Calculated properties

| Crystal | Space group | Case | Functional | Remark | Result |
|---|---|---|---|---|---|
| InAl₅As₆ | R3, no. 146 | neutral As vacancy (VAs) (site 4 of 4), 24-atom supercell | r2SCAN | - | maximum site-projected spin moment 0.076 μB |
| Sr₂Ag₃In₆ | P6̄2m, no. 189 | - | PBEsol | without LO-TO splitting | highest phonon wavenumber at q = 0 (without LO–TO splitting) 167 cm⁻¹ |
| ScHfCoZn | P4mm, no. 99 | (110) facet, 6.7 Å thick layer | HSE06 | - | net spin moment 0.00 μB/atom |
| Ti₆Al₂C | Fm3̄m, no. 225 | - | PBEsol+DMFT | - | largest local d moment surviving at long times in the paramagnet 0.266 μB; largest instantaneous d-shell magnetic moment 1.635 μB; effective mass enhancement 1.222 |
| manganese gallate | C2/m, no. 12 | (110) facet, 11.5 Å thick layer | r²SCAN+rVV10 | not the ground state | electron affinity χ 3.87 eV |
| PtPd₂Al | I4/mcm, no. 140 | (101) facet, 4.4 Å thick layer | EAM (force field) | doubtful | surface energy σ 1.57 J/m^2 |
| W2Mo3S9Se | Cm | sheet, 1 layer | r²SCAN+D3(BJ) | - | mean nearest-neighbor separation 2.409 Å; out-of-plane distance between the outermost atoms 3.335 Å; cell parameter a 3.185 Å; b-axis lattice constant 27.57 Å |
| PbMn₂Cl₆ | P3̄1m, no. 162 | (112̄0) facet, 6.4 Å thick layer | r2SCAN | - | ionization potential (IP) 6.57 eV |
| Hg₄SrZn₃O₈ | R3̄m, no. 166 | - | PBEsol | doubtful | total (electronic + ionic) dielectric constant 12.0 |
| KNa₂LaCl₆ | R3, no. 146 | neutral Cl vacancy (VCl) (site 2 of 2), 30-atom supercell | SCAN | - | total spin magnetic moment of the cell 1 μB; maximum site-projected spin moment 0.231 μB |
| MnFeGe | Pmmn, no. 59 | - | r2SCAN | - | density of electronic states g(E) within roughly 0.4 eV on either side of the Fermi level 0.475 states/eV per atom; spin polarisation in the vicinity of the Fermi level -32.93 %; maximum site-projected spin moment 3.360 μB |
| Fr2NbSeBr5 | I4mm | (100) surface, 3.8 Å film | HSE12 | - | computed electronic band gap 2.98 eV |
| Nb₅Cr₄Al | P4/mmm, no. 123 | (110) facet, 8.8 Å thick layer | r2SCAN | - | surface energy σ 2.53 J/m^2 |
| phi-AgIn2 | I4/mcm | Ir substituting for In, 1 in 16 | PBEsol | - | energy of substitution 0.92 eV |
| ScGa₃Al₃N₇ | Cm, no. 8 | P-on-N substitution (PN) (site 3 of 7), 1/21 substitution | DD-r²SCANH | - | computed largest gap near E_F 4.094 eV; computed E_LUMO − E_HOMO 4.094 eV |
| AuCuGa₂O₄ | P6̄m2, no. 187 | (112̄0) facet, 7.5 Å thick layer | HISS+SOC | - | computed direct band gap 1.821 eV |